With hybrid DFT (HSE06), we obtain for the C$_{\mathrm{Si}}$-Va$_{\mathrm{Si}}$ associate in 4H-SiC (lowest-energy configuration for each charge state) (remark: the spin is unsure; its two charges lie on unlike sites or axes; not checked against measurements) a transition level above the valence band top at a hydrostatic volume change of -1.5% (0/-1) of 1.439 eV, a transition level above the valence band top at a hydrostatic volume change of +1.5% (0/-1) of 1.455 eV, a transition level above the valence band top at -2% biaxial strain in the (001) plane (0/-1) of 1.352 eV, a transition level above the valence band top at +2% biaxial strain in the (001) plane (0/-1) of 1.375 eV, a transition level above the valence band top at -1% strain under uniaxial stress along [100] in the most favourable orientation (0/-1) of 1.380 eV and a transition level above the valence band top at +1% strain under uniaxial stress along [100] in the most favourable orientation (0/-1) of 1.429 eV.
With hybrid DFT (HSE06), we obtain for Pd on Zn's site in wurtzite ZnO (P63mc) (in its lowest form at each charge) (remark: not checked against measurements) a transition level above the valence band top at a hydrostatic volume change of -1.5% (+1/0) of 1.155 eV, a transition level above the valence band top at a hydrostatic volume change of +1.5% (+1/0) of 1.196 eV, a transition level above the valence band top at -2% biaxial strain in the (001) plane (+1/0) of 1.185 eV, a transition level above the valence band top at +2% biaxial strain in the (001) plane (+1/0) of 1.174 eV, a transition level above the valence band top at -1% strain under uniaxial stress along [100] in the most favourable orientation (+1/0) of 1.142 eV and a transition level above the valence band top at +1% strain under uniaxial stress along [100] in the most favourable orientation (+1/0) of 1.128 eV.
With hybrid DFT (HSE06), we obtain for the P$_{\mathrm{Te}}$-Va$_{\mathrm{Zn}}$ associate in ZnTe (zinc telluride) (lowest-energy configuration for each charge state) (remark: the pair may not be bound; not checked against measurements) a transition level above the valence band top at a hydrostatic volume change of -1.5% (-1/-2) of 0.655 eV, a transition level above the valence band top at a hydrostatic volume change of +1.5% (-1/-2) of 0.776 eV, a transition level above the valence band top at -2% biaxial strain in the (001) plane in the most favourable orientation (-1/-2) of 0.739 eV, a transition level above the valence band top at +2% biaxial strain in the (001) plane in the most favourable orientation (-1/-2) of 0.767 eV, a transition level above the valence band top at -1% strain under uniaxial stress along [110] in the most favourable orientation (-1/-2) of 0.709 eV and a transition level above the valence band top at +1% strain under uniaxial stress along [110] in the most favourable orientation (-1/-2) of 0.739 eV.
With hybrid DFT (HSE06), we obtain for the In$_{\mathrm{Sn}}$-N$_{\mathrm{O}}$ associate in rutile SnO$_2$ (P4$_2$/mnm) (lowest-energy configuration for each charge state) (remark: the pair may not be bound; the supercell may bias an open shell's anisotropy; its two charges lie on unlike sites or axes; not checked against measurements) a transition level above the valence band top at a hydrostatic volume change of -1.5% (+3/-1) of 1.463 eV, a transition level above the valence band top at a hydrostatic volume change of +1.5% (+3/-1) of 1.496 eV, a transition level above the valence band top at -2% biaxial strain in the (001) plane (+3/-1) of 1.472 eV, a transition level above the valence band top at +2% biaxial strain in the (001) plane (+3/-1) of 1.519 eV, a transition level above the valence band top at -1% strain under uniaxial stress along [100] in the most favourable orientation (+3/-1) of 1.483 eV and a transition level above the valence band top at +1% strain under uniaxial stress along [100] in the most favourable orientation (+3/-1) of 1.488 eV.
Calculations on the Hf$_{\mathrm{Al}}$-Va$_{\mathrm{Al}}$ associate in theta-Al$_2$O$_3$ (lowest-energy configuration for each charge state) with hybrid DFT (HSE06) (remark: the supercell may bias an open shell's anisotropy; its two charges lie on unlike sites or axes; not checked against measurements) yield a transition level above the valence band top at a hydrostatic volume change of -1.5% (-1/-2) of 1.960 eV, a transition level above the valence band top at a hydrostatic volume change of +1.5% (-1/-2) of 2.075 eV, a transition level above the valence band top at -2% biaxial strain in the (001) plane (-1/-2) of 1.651 eV, a transition level above the valence band top at +2% biaxial strain in the (001) plane (-1/-2) of 2.187 eV, a transition level above the valence band top at -1% strain under uniaxial stress along [100] (-1/-2) of 2.063 eV and a transition level above the valence band top at +1% strain under uniaxial stress along [100] (-1/-2) of 1.971 eV.
Calculations on the Sc$_{\mathrm{Al}}$-Va$_{\mathrm{Al}}$ associate in AlN (aluminum nitride) (lowest-energy configuration for each charge state) with hybrid DFT (HSE06) (remark: not checked against measurements) yield a transition level above the valence band top at a hydrostatic volume change of -1.5% (-2/-3) of 2.814 eV, a transition level above the valence band top at a hydrostatic volume change of +1.5% (-2/-3) of 2.779 eV, a transition level above the valence band top at -2% biaxial strain in the (001) plane (-2/-3) of 3.169 eV, a transition level above the valence band top at +2% biaxial strain in the (001) plane (-2/-3) of 2.459 eV, a transition level above the valence band top at -1% strain under uniaxial stress along [100] in the most favourable orientation (-2/-3) of 2.869 eV and a transition level above the valence band top at +1% strain under uniaxial stress along [100] in the most favourable orientation (-2/-3) of 2.723 eV.